DFT results

InGaZnO4 quenched into the amorphous state at 270 K ps⁻¹, O atom (bonded to 2 In, 1 Ga and 1 Zn; 3.44 Å from the defect) at an O vacancy (charge +2; the missing O was bonded to 1 In and 2 Ga; nearest metals Ga at 1.6 Å, Ga at 2.1 Å, In at 2.3 Å, In at 3.3 Å and Zn at 3.6 Å) by r2SCAN (remark: not checked against measurements; a learned potential made the glass; includes a lasting rearrangement of the glass; without the cell's charged background, about 0.2 eV higher per unit of positive charge; with the core hole its sign may differ) → initial-state O 1s core-level binding energy shift relative to the O average in the defect-free film 0.68 eV, initial-state chemical shift of the O 1s XPS binding energy from the same atom's defect-free value 0.28 eV